Pt9Hf2Sb (space group P4/mmm, #123), Zr replacing Hf (Zr_Hf), 1 in 4 / DFT-LDA / density of electronic states g(E) within roughly 0.4 eV on either side of the Fermi level: 0.409 states/eV per atom
Al5Mo (space group P6322, #182), Bi replacing Mo (Bi_Mo), 1 in 8 / r²SCAN+SOC / density of electronic states g(E) within roughly 0.4 eV on either side of the Fermi level: 0.301 states/eV per atom
CuNiCo2 (space group R3m, #160), (11-20) surface plane, 4.9 Å film / HSE06 hybrid DFT / vacuum work function: 4.21 eV
Sr3P2 (space group P-3m1, #164) / mBEEF / calculated electronic band gap: 1.14 eV
PtNi2Cu3Al6 (space group P4mm), Co substituting for Ni (site 1 of 2), 1 in 8 / HSE06 hybrid DFT / density of electronic states g(E) within roughly 0.4 eV on either side of the Fermi level: 0.205 states/eV per atom
Sn2Ca6NF (space group Fm-3m, #225) / r2SCAN meta-GGA / ΔEf: -1.45 eV/atom
Ag7Pd2Ba3 (space group C2/m, #12), neutral Pd-on-Ag antisite defect (Pd_Ag) (6-fold site), 36-atom cell, from the pure elements / MACE-MPA-0 (machine-learned potential) / defect formation enthalpy ΔHf: -0.69 eV
MgP4 (space group P21/c) / r²SCANh / median of the energy distribution of optical transitions: 5.413 eV
MgS2C2O6F6 (space group R-3, #148), freestanding sheet, 1 layer / vdW-DF2 / calculated electronic band gap: 7.28 eV
Pt2Rh4Sc2B (space group I4/mmm, #139), (101) surface plane, 9.2 Å film / DFT (PBEsol) / vacuum work function: 4.95 eV
SrCaAu2Sn2 (space group P-3m1) / PET-OMat-S (machine-learned potential) / V/N: 26.0 Å3/atom
InBP2 (space group R3m), (11-20) surface, 9.1 Å film / HISS (remark: doubtful: this k-mesh is coarse for a metal) / ionisation energy: 5.46 eV
MgTe (space group R3m, #160), As replacing Te (As_Te) (site 1 of 3), 1 in 21 / vdW-DF-C09 / calculated maximum bandgap in the neighbourhood of the Fermi energy: 2.153 eV / calculated E_gap (HOMO-LUMO): 0.021 eV; vs observed: undoped MgTe (phase not stated): band gap 3.5 eV (approximate)
MgLa2Al (space group P4/mmm), (110) surface, 8.0 Å film / r²SCAN+D3(BJ)-ATM (remark: doubtful: the cells may differ in a second way, such as a distortion that only some of them made, so their differences needn't come from the stated change) / density of electronic states g(E) within roughly 0.2 eV on either side of the Fermi level: 0.927 states/eV per atom
VMgO3 (space group Cmcm, #63), (010) surface plane, 15.2 Å film / r²SCAN+rVV10 / conduction band minimum below the vacuum level: 3.74 eV
Cd2KRbAs2 (space group P-3m1, #164), (11-20) surface plane, 6.8 Å film / r2SCAN meta-GGA / surface energy per unit area: 0.50 J/m^2
NaBH3 (space group P-1, #2), (010) surface plane, 12.7 Å film / r2SCAN meta-GGA / calculated lowest direct band-gap energy E_dir: 4.947 eV
Pd7In (space group Fm-3m), Ga substituting for In, 1 in 4 / DFT (PBEsol) / density of electronic states g(E) within roughly 0.4 eV on either side of the Fermi level: 1.175 states/eV per atom
BaSi2 (space group R-3m, #166), Ga replacing Si (Ga_Si) (site 2 of 2), 1 in 16 / DFT (PBEsol) / density of electronic states g(E) within roughly 0.4 eV on either side of the Fermi level: 0.406 states/eV per atom
Cs2MgZnAg2S4 (space group C222) / DFT (PBEsol) / V/N: 25.9 Å3/atom
Zr3O (space group P6322, #182), Pd replacing Zr (Pd_Zr), 1 in 18 / TM / density of electronic states g(E) within roughly 0.4 eV on either side of the Fermi level: 0.688 states/eV per atom
W2Ta2C3Si (space group C2/m, #12) / DFT (PBEsol) / Debye temperature from elastic constants: 342.3 K
GaIr2Ti8 (space group C2/m, #12) / r²SCAN-L (remark: doubtful: it includes the strain energy of another functional's geometry) / ΔEf: -0.48 eV/atom
C15 Al2Tm / r²SCAN+SOC / density of electronic states g(E) within roughly 0.4 eV on either side of the Fermi level: 1.291 states/eV per atom / largest atomic spin magnetic moment: 1.536 Bohr magnetons / maximum absolute local orbital moment: 1.079 Bohr magnetons